DFT results

Within r2SCAN, B2 Co1 Ir5 Mg2 in P4/mbm is found to have a Co spin moment magnitude (with SOC) of 2.27 Bohr magnetons.
Within r2SCAN, UTl3 in Pm-3m is found to have a U spin moment magnitude (with SOC) of 2.57 Bohr magnetons.